Computed values

- tetragonal Nb2 V1 Zn1 in P4/mmm, No. 123: DFT-PBEsol bulk modulus 172 GPa
- orthorhombic Ag1 Sr1 Zn1 in Imm2, No. 44: PET-OMAD-S (machine-learned potential) Hill shear modulus 13.64 GPa, isotropic Young's modulus in the Voigt–Reuss–Hill (VRH) scheme 36.90 GPa, Voigt-Reuss-Hill Poisson ratio ν_VRH 0.352, longitudinal wave velocity of the polycrystalline aggregate 3.129 km s⁻¹, transverse elastic wave velocity in the polycrystal 1.495 km s⁻¹, Debye temperature Θ_D from the average sound velocity 174.4 K
- cubic La1 Li1 Pt1 Sn1 in F-43m, No. 216: DFT-PBEsol (remark: doubtful) static relative permittivity 33
- SnHfO3 in P21/m, on the lattice of PbHfO3: hybrid DFT (HSE06) calculated min. direct gap 3.075 eV
- Cr3FeAl4 in P4/mmm: PBEsol+SOC (remark: not the ground state) magnetic moment per atom 1.1 μB/atom
- rhombohedral Pb3 S5 Zn2 in R-3m, No. 166: DFT (r2SCAN) ΔE_f -0.6 eV/atom
- rhombohedral At2 K1 Na1 Se6 in R3, No. 146: RS-DDH calculated electronic band gap 2.1 eV
- tetragonal Li1 Y4 Zn1 in P4/mmm, No. 123: DFT-PBEsol ΔE_f -0.1 eV/atom